First-principles data

Formula & System & Theory & Remark & Result \\
\hline
a-InGaZnO$_{4}$ (cooling rate 270 K/ps) & O atom (bonded to 1 In, 1 Ga and 2 Zn; 3.06 Å from the defect) at an O vacancy with one H 4.0 Å away (charge +1; as H on metal; the missing O was bonded to 1 In and 2 Zn; the metals nearest to the vacant site are Zn at 1.8 Å, In at 2.2 Å, Zn at 2.3 Å, In at 2.8 Å and Ga at 3.1 Å) & r2SCAN & such values missed their lab check; a learned potential made the glass; includes a lasting rearrangement of the glass & ¹⁷O C_Q 2.12 MHz; asymmetry parameter η of the electric field gradient tensor 0.69 \\
gas-phase conversion of Si(CH$_{3}$)$_{4}$ to CH$_{3}$Si(CH$_{3}$)$_{2}$PH$_{2}$ via protonolysis by PH$_{3}$ with release of CH$_{4}$ & - & transition-state theory with Eckart tunneling on CCSD(T)//ωB97X-D3(BJ) & the same calculation in ωB97M-V missed its lab check on rates & log₁₀ of the rate coefficient in cm³ molecule⁻¹ s⁻¹ at 100 °C in the high-pressure limit -54.1; log₁₀ of the rate coefficient in cm³ molecule⁻¹ s⁻¹ at 200 °C in the high-pressure limit -45.5; log₁₀ of the rate coefficient in cm³ molecule⁻¹ s⁻¹ at 300 °C in the high-pressure limit -39.7; log₁₀ of the rate coefficient in cm³ molecule⁻¹ s⁻¹ at 400 °C in the high-pressure limit -35.7 \\
amorphous In-Ga-Zn oxide (In:Ga:Zn = 1:4:1) & O atom (bonded to 2 Ga and 2 Zn; 3.67 Å from the defect) at an O vacancy holding one H (charge +1; as H on metal; the missing O was bonded to 3 Ga and 1 Zn; nearest metals Ga at 1.8 Å, Ga at 2.0 Å, Ga at 2.4 Å, Zn at 2.6 Å and Ga at 3.6 Å) & r2SCAN & not checked against measurements; a learned potential made the glass; without the cell's charged background, about 0.2 eV higher per unit of positive charge; with the core hole its sign may differ & initial-state ΔBE(O 1s) vs. the O mean in the defect-free film 0.54 eV; initial-state contribution to the O 1s binding energy shift, referenced to the same atom with no defect present 0.01 eV \\
Janus monolayer of SnS-type Si$_{2}$STe with the SiS half above and the SiTe half below & lowest structure found in 2×2 supercell search, polar lattice, SG P1 & r2SCAN+rVV10 & not checked against measurements; the gap closes away from the polar form, so it's sensitive to the k-mesh; only roughly relaxed, and may have returned to the polar or another known form & E − E$_{polar}$ -851.00 meV per 4-atom cell \\
CH$_{3}$CO* → CH$_{3}$* + CO* on Ir(100) & - & harmonic transition-state theory on r2SCAN+rVV10//rev-vdW-DF2 & the same calculation in rev-vdW-DF2 missed its lab check on barriers & log₁₀ of the forward rate constant k$_{f}$ (s⁻¹) at 200 °C 0.3; log₁₀ of the forward rate constant k$_{f}$ (s⁻¹) at 300 °C 2.5; log₁₀ of the forward rate constant k$_{f}$ (s⁻¹) at 400 °C 4.2; log₁₀(k_−1/s⁻¹), reverse step, per site with θ = 1 for each reacting adsorbate, T = 300 °C -4.1 \\
amorphous indium-zinc oxide (1:2 In:Zn) & O atom (neighbours Zn at 1.96 Å (which has 4 O), Zn at 2.03 Å (4 O), Zn at 2.05 Å (4 O), Zn at 2.24 Å (5 O)), no defects, quench #2, broadening = 1 eV, energy calibrated to expt. ZnO peak & r2SCAN with a full core hole & such values missed their lab check; a learned potential made the glass & O K-edge absorption onset at a cross section of 0.25 Mb 531.55 eV; centre of gravity of the oxygen K-edge X-ray absorption spectrum over 528–548 eV 538.22 eV; oxygen K-edge absorption peak energy (1st of 3 peaks) 533.3 eV; energy of the 2nd of 3 peaks in the O K-edge XANES 538.3 eV; O K-edge XAS peak energy E$_{peak}$ (3rd of 3) 543.8 eV \\
an extra La atom in amorphous W36Si14N50 & relaxed from the largest voids, mean over sites & r2SCAN & not checked against measurements; a learned potential made the glass; the glass settled further at some sites & solution energy referenced to bulk La -2.80 eV \\
gaseous PtBrF5 & - & ωB97M-V//ωB97X-D3(BJ) & the singlet is spin-contaminated, so the true gap may be twice this; strong spin-orbit coupling is left out & singlet–triplet gap (E$_{S}$ − E$_{T}$) 1.6 kJ/mol \\
elementary step SiClN(CH$_{3}$)$_{2}$* → N(CH$_{3}$)$_{2}$* + SiCl* on CoSi$_{2}$(110) with mixed Co/Si termination & - & RPBE//rev-vdW-DF2 & - & reaction barrier measured from the adsorbed reactant 0.32 eV \\
nitrogen on the oxygen site near the interface of a-Al$_{2}$O$_{3}$ on a-In$_{3}$GaZn$_{2}$O$_{8}$ & in the amorphous In$_{3}$GaZn$_{2}$O$_{8}$, 6.9 Å away from interface 1 & TASK & one site in one model; a metastable level in HSE06; the glass itself may hold the carrier; the same calculation in HSE06 missed its lab check & (0/-1) charge transition level above the a-In$_{3}$GaZn$_{2}$O$_{8}$ VBM 0.21 eV \\
rutile GeO$_{2}$ & Ta incorporated on the Ge sublattice, total spin moment of 0 μB in the +1 charge state and 1 μB in the 0 charge state & HISS & such values missed their lab check & ΔE$_{rel}$ at q = +1, initial geometry q = 0 0.87 eV; Huang–Rhys factor on the q = +1 potential energy surface, starting from the q = 0 structure 12; effective phonon energy at charge +1, +1/0 configuration coordinate 64 meV; ΔE$_{rel}$ at q = 0, initial geometry q = +1 0.85 eV; Huang–Rhys factor on the q = 0 potential energy surface, starting from the q = +1 structure 12; effective phonon energy at charge 0, +1/0 configuration coordinate 62 meV \\
wurtzite AlN & Sc–O complex (Sc$_\text{Al}$–O$_\text{N}$), charge +1, atom: N with 3 Al at 1.87 to 1.88 Å and 1 Sc at 2.02 Å, 2.0 Å from the defect & HSE06 ΔSCF on r2SCAN geometries & such values missed their lab check & N 1s core-electron binding energy shift (ΔCEBE) relative to the pristine lattice 0.17 eV \\